First-principles data

CaMg5As4 (P-3m1), calculated at 600 K; r²SCAN; median free path (heat carriers) 5.0 nm; median speed (heat carriers) 2.8 km/s; median lifetime (heat carriers) 1.7 ps
GaCr3Se5 (C2/m); r²SCAN (remark: has imaginary modes); most imaginary phonon frequency -26 cm-1